Simulation summary

Compound & Symmetry & Case & Theory & Remark & Smallest-magnitude principal value of the ⁶⁹Ga hyperfine tensor [MHz] & ⁶⁹Ga A-tensor eigenvalue of intermediate magnitude [MHz] & ⁶⁹Ga A-tensor eigenvalue of largest magnitude [MHz] \\
\hline
wurtzite GaN & P63mc & vacancy of Ga next to interstitial F, charge -1, spin 1/2, about C1 symmetry, nucleus: Ga with 4 N at 1.92 to 1.96 Å, 1.92 Å from the atom with the most spin & HSE06 hybrid DFT & the isotropic part lacks core polarization & -102 & -105 & -107 \\
monoclinic InGaZnO$_{4}$ & #10 & vacancy–nitrogen defect pair (Va$_{In}$–N$_{O}$), Ga and Zn ordered in rows, charge 0, spin 1, on the In site with 6 O at a mean 2.19 Å and the O site with 1 Ga and 3 In at a mean 2.15 Å, about C1 symmetry, nucleus: Ga with 5 O at 1.86 to 2.09 Å, 4.49 Å from the atom with the most spin & HSE06 hybrid DFT & the isotropic part lacks core polarization & -1.77 & -2.20 & -2.41 \\
beta-Ga$_{2}$O$_{3}$ & #12 & vacancy–nitrogen defect pair (Va$_{O}$–N$_{O}$), charge 0, spin 1/2, on the O site with 3 Ga at a mean 1.91 Å and the O site with 4 Ga at a mean 2.01 Å, about Cs symmetry, nucleus: Ga with 3 O at 1.85 to 1.88 Å, with the most spin & HSE06 hybrid DFT & this charge is never the stable one; the isotropic part lacks core polarization & 2508 & 2509 & 2750 \\
zinc blende GaAs & #216 & arsenic-on-gallium antisite, charge +1, spin 1/2, about Td symmetry, nucleus: Ga with 4 As at 2.45 to 2.46 Å, 6.18 Å from the atom with the most spin, mean of 12 alike & HSE06 hybrid DFT & the isotropic part lacks core polarization & -1.24 & -1.25 & -1.48 \\